When a C atom (in C5H7O2; bonded to 3 H and C; one of 2 alike) of reacted acetylacetone (enol) (split into C5H7O2 (on Ga) and H (on N)) on pristine GaN (10-10) facet (areal coverage of 1.01 per square nanometer) is calculated with PBEsol ΔSCF on r2SCAN+rVV10 geometries (remark: not checked against measurements; other products may be lower), the C 1s chemical shift relative to C bonded to 3 H and C in gas-phase Hacac, mean of 2 such atoms is -1.07 eV. We ran DD-r2SCAN on a C–Ge defect pair (CO–GeSi) in low quartz (SiO2) (lowest-energy configuration for each charge state) (remark: not checked against measurements) and found that its ΔV_rel (q = -1, EF = EV) is 13.5 Å³ and its trace of the relaxation volume tensor for q = -1, EF at the CBM is -7.2 Å³. When the third transition state in the aqueous cleavage of the Si-N bond of Si(NH2)F2-NHSiH3 (a cluster model of silicon nitride) by OH⁻ with N(CH3)4⁺ (3 further explicit waters, etchant at 1 mol/L, its parts already together, associative path; at this point: Si-N breaks and H transfer) is calculated with ωB97M-V/SMD//B3LYP-D4, the Wiberg bond index (WBI) for the Si-N bond to the departing group is 0.23, the IAO partial charge of the central Si is 1.91 e and the IAO charge on the leaving N is -0.97 e. We ran DD-PBE0 on HSE06 geometries on an O–Ti defect pair (OC–TiSi) in 4H-SiC (4H polytype, charge +1, spin 1/2, on the hexagonal site of C and the quasi-cubic site of Si, about Cs symmetry, nucleus: Ti with 3 C at 2.00 to 2.14 Å and 1 O at 2.13 Å, part of the defect and with the most spin) (remark: transition-metal guests' couplings missed their lab check; much of the isotropic part may be the PAW potential's error; the orbital term is left out, and may be large) and found that its ⁴⁷Ti isotropic hyperfine coupling constant is 31.9 MHz. We ran PBEsol on Pd_6 on fully CH3-terminated Si(111) (one CH3 on each top Si atom) (best structure from the search, no reaction with the substrate) (remark: the same calculation in r2SCAN+rVV10 missed its lab check; may include a change of the surface itself; an atom lies within the surface; includes a change of depth between the clusters; rests on an intact structure that is metastable against reacting with the surface) and found that its fragmentation energy into adsorbed clusters of 4 and 2 atoms is -8.97 eV. When an O atom (neighbours Ga at 1.80 Å (which has 4 O), Ga at 1.82 Å (4 O), In at 2.20 Å (6 O); 2.54 Å from the defect) at an O vacancy (charge +2; the missing O was bonded to 1 In and 2 Ga; nearest metals Ga at 2.6 Å, In at 2.7 Å, In at 2.9 Å, Ga at 2.9 Å and Ga at 3.5 Å) in amorphous In-Ga oxide (In:Ga = 2:1) (1 eV broadening, energy scale calibrated to ZnO's measured peak) is calculated with LAK with a full core hole on r2SCAN geometries (remark: such values missed their lab check; a learned potential made the glass; includes a lasting rearrangement of the glass), the O K-edge absorption onset at a cross section of 0.25 Mb is 532.26 eV, the centroid energy of the O K-edge absorption spectrum between 528 and 548 eV is 538.75 eV, the energy position of peak 1 of 4 in the O K-edge X-ray absorption near-edge structure is 535.1 eV, the absorption peak position E_peak at the O K edge (peak 2 of 4) is 537.3 eV, the position of the 3rd of 4 oxygen K-edge X-ray absorption peaks is 539.1 eV and the position of the 4th of 4 absorption peaks at the O K edge is 543.0 eV. We ran PBEsol ΔSCF on r2SCAN+rVV10 geometries on an O atom (bonded to Ru, and to P of the surface; one of 2 alike) of intact adsorbed RuO4 on pristine InP (110) facet (areal coverage of 0.68 per square nanometer) (remark: its lab check passed, but had no case like this; partly dissociated, with a bond stretched by over 18%; at best metastable, as a reacted form is lower) and found that its O 1s binding energy (referenced to the vacuum level of the adsorbate-free surface, calibrated to one measured line) is 535.17 eV. When a surface O atom (bonded to H and 2 Al, and to Al of the adsorbate; donating 2 H bonds to O; 0.1 Å below the adsorbate-free surface's top heavy atom) beside the adsorbed product of the step O-AlMe(OiPr)* + O3 → O-AlMe(OCMe2-OOOH)* (earlier: AlMe2(OiPr) monomer binds at O-H and loses Me as CH4) on hydroxylated α-Al2O3(0001), with 15.3 bridging OH per nm² (coverage 0.73 per nm²) is calculated with HSE06 ΔSCF on r2SCAN+rVV10 geometries (remark: its lab check passed, but had no case like this; the product may have lower forms), the O 1s binding energy (referenced to the vacuum level of the adsorbate-free surface, calibrated to one measured line) is 535.82 eV and the O 1s CLS relative to the substrate component is 1.66 eV. When a F–N defect pair (FO–NO) in argutite (GeO2) (charge +1, spin 1/2, about C2v symmetry, nucleus: F with 3 Ge at 2.01 to 2.07 Å, part of the defect, 2.46 Å from the atom with the most spin) is calculated with HSE06, the integrated spin magnetization in the atom's Voronoi volume is -0.002 electrons and the Np↑ − Np↓ in the atom's PAW sphere is -0.002 electrons. We ran PBEsol (partly with r2SCAN force constants) + T-matrix on La on Ga's site in β-Ga2O3 in C2/m (octahedral Ga site, neutral) (remark: not checked against measurements) and found that its first (lowest) phonon-scattering resonance frequency, from phase shifts, whether sharp or broad is 1.3 THz. We ran harmonic transition-state theory on rev-vdW-DF2 on MoF5* → MoF4* + F* on Si-terminated Mo3Si(110) with 8.9 Si/nm² preadsorbed (supercell area of 1.35 nm²) (remark: this method missed its lab check on clean surfaces' barriers; may be too fast, as any rise to the separated fragments isn't counted) and found that its log10(k1/s⁻¹), forward step, T = 200 °C is 11.0, its log10(k1/s⁻¹), forward step, T = 300 °C is 11.4, its log10(k1/s⁻¹), forward step, T = 400 °C is 11.7 and its log10 of the reaction probability per incident gas molecule at 300 °C is 0.0. We ran DD-r2SCAN on Sb at the Ga position (SbGa) in GaP (total magnetic moment 0 μB for q = +2 and 1 μB for q = +1) and found that its ΔQ (+2/+1) is 1.83 amu^½ Å and its max. atomic displacement, +2/+1 is 0.12 Å. We ran r²SCAN on an O atom (bonded to 1 In, 2 Ga and 1 Zn; 2.41 Å from the defect) at an O vacancy holding two H (charge 0; as two H on metals; the missing O was bonded to 2 In, 1 Ga and 1 Zn; nearest metals Zn at 2.1 Å, In at 2.2 Å, Ga at 2.3 Å, In at 2.4 Å and In at 3.3 Å) in amorphous mixed oxide of indium, gallium and zinc in the atomic proportions 1:2:1 (remark: such values missed their lab check; a learned potential made the glass; the sign means little, as η is near 1) and found that its electric quadrupole coupling constant C_Q of the O-17 nucleus is -2.91 MHz and its electric-field-gradient (EFG) asymmetry η is 1. We ran r2SCAN with semicore states on a Ga atom (bonded to 4 O at 1.82 to 1.95 Å) in amorphous In-Ga-Zn oxide (In:Ga:Zn = 1:3:6) (defect-free, quenched sample 8) (remark: such values missed their lab check; a learned potential made the glass) and found that its ⁷¹Ga QCC (C_Q) is 21.6 MHz. When an interstitial Ir atom in densified a-SiO2 (charge q = 0, average of all cells) is calculated with r²SCAN (remark: not checked against measurements; the glass is a bond-switching model), the overall barrier to travel 10 Å from the most stable position is 2.04 eV. We ran r2SCAN+rVV10 on a gain peak (mostly the wag of NH2 bonded to Mo and N) in the infrared difference spectrum (after less before, reacting groups only, field normal to the surface, 20 cm-1 line width) of the step N2H4 → NHNH2* + H* (N2H4 dissociates at a bond to H) on O-covered Mo(110) (2×1, 0.5 ML, threefold hollows) (1.1 nm² surface cell) (remark: such values missed their lab check in r2SCAN+rVV10; the product may have lower forms) and found that its ω_harm is 1104 cm⁻¹.